| compound | space group | system | theory | hole effective mass (harmonic mean over directions) [m0] |
|---|---|---|---|---|
| ordered In0.5Ga0.5P | P3m1 | biaxial ε_∥ = +0.75%, (0001) plane | AM05 | 0.184 |